First-principles data

## NaH in Fm-3m, neutral H vacancy defect (Vac_H), H-rich limit, 54-atom supercell
DFT (LDA) results
remark: doubtful: it includes the strain energy of another functional's geometry
formation energy: 1.36 eV

## TaWC in P-3m1
HSE12s results
density of states within about 0.4 eV of the Fermi level: 0.291 states/eV per atom

## ScZr3Ru4 in R-3m
DFT-r2SCAN results
volume: 17.1 Å³/atom

## (110) CoPS surface in P2_1/c, 11.3 Å slab
HISS results
remark: doubtful: it includes the strain energy of another functional's geometry
surface energy: 2.13 J/m2